At the r2SCAN level, alpha-AlBaF$_{5}$ shows a density of 4.59 g/cm3, an energy above the convex hull of competing phases of -6 meV per atom and an energy of cohesion of 5.50 eV per atom. As measured, AlBaF5 (P212121) has a density of 4.53 g/cm³ (α, orthorhombic, powder). At the PBEsol level, Sr$_{3}$Li$_{3}$H$_{7}$I$_{2}$ [P4mm, tetragonal] shows a density of 3.32 g/cm3. At the r2SCAN level, Th3P4-type Th$_{3}$As$_{4}$ shows a density of 9.37 g/cm3, an energy above the convex hull of competing phases of -115 meV per atom and an energy of cohesion of 5.73 eV per atom. At the r2SCAN level, AuBaSi [Immm, orthorhombic] shows a density of 7.27 g/cm3, an energy above the convex hull of competing phases of 33 meV per atom, an energy of cohesion of 4.05 eV per atom and an electronic DOS g(E$_{F}$) of 0.51 per eV per atom. According to r2SCAN+rVV10, ZrCoCl$_{7}$ [C2/m, monoclinic] has a density of 3.01 g/cm3, an energy above the convex hull of competing phases of 22 meV per atom and an energy of cohesion of 3.84 eV per atom. At the r2SCAN+U level, NiVO3 [P-1] shows a density of 5.32 g/cm3 and an energy above the convex hull of competing phases of 14 meV per atom. At the r2SCAN level, ReMgBa$_{2}$O$_{6}$ [Fm$\bar{3}$m, cubic] shows a density of 7.31 g/cm3, an energy above the convex hull of competing phases of -38 meV per atom, an energy of cohesion of 5.75 eV per atom and an electronic DOS g(E$_{F}$) of 0.40 per eV per atom. At the r2SCAN+rVV10 level, Ti2NbAl [Cmcm] shows a density of 5.38 g/cm3, an energy above the convex hull of competing phases of -15 meV per atom, an energy of cohesion of 5.38 eV per atom and an electronic DOS g(E$_{F}$) of 0.70 per eV per atom. According to r2SCAN+rVV10, LaRa$_{2}$I$_{2}$Br$_{5}$ [P2$_{1}$/m, monoclinic] has a density of 5.77 g/cm3, an energy above the convex hull of competing phases of 54 meV per atom and an energy of cohesion of 4.06 eV per atom. According to r2SCAN, HgK$_{2}$O$_{2}$ [I4/mmm, tetragonal] has a density of 4.86 g/cm3, an energy above the convex hull of competing phases of -224 meV per atom and an energy of cohesion of 2.77 eV per atom. According to r2SCAN, NiLiAs [Pnma, orthorhombic] has a density of 5.62 g/cm3, an energy above the convex hull of competing phases of -21 meV per atom, an energy of cohesion of 3.62 eV per atom and an electronic DOS g(E$_{F}$) of 0.47 per eV per atom. At the r2SCAN level, BePt [Pm$\bar{3}$m, cubic] shows a density of 14.96 g/cm3, an energy of cohesion of 5.50 eV per atom and an electronic DOS g(E$_{F}$) of 0.406 per eV per atom. According to r2SCAN+D4, CdI$_{2}$ [P$\bar{3}$m1, trigonal] has a density of 5.53 g/cm3 and an energy above the convex hull of competing phases of -80 meV per atom. As measured, CdI2 (phase not stated) has a density of 5.64 g/cm³. According to r2SCAN+rVV10, AgSmSe$_{2}$ [P3m1, trigonal] has a density of 6.43 g/cm3 and an energy above the convex hull of competing phases of 41 meV per atom. At the r2SCAN level, ThLuP$_{2}$ [P4/mmm, tetragonal] shows a density of 8.28 g/cm3, an energy of cohesion of 5.98 eV per atom and an electronic DOS g(E$_{F}$) of 0.322 per eV per atom. At the r2SCAN level, RhRuTi$_{2}$ [Fm$\bar{3}$m, cubic] shows a density of 8.56 g/cm3, an energy of cohesion of 6.07 eV per atom and an electronic DOS g(E$_{F}$) of 0.834 per eV per atom.